crystal, space group, system, theory, remark, Bader charge of Se (one atom 4.6 Å from the defect's centre) [e], Bader charge of W (one atom 4.8 Å from the defect's centre) [e], Bader charge of W (one atom 5.7 Å from the defect's centre) [e]
2H-WSe2, P63/mmc, "vacancy of W next to interstitial H, 2H polytype, at the measured lattice, charge -1", DFT (r2SCAN), the ground state's spin is unsure, -0.54, 1.06, 1.06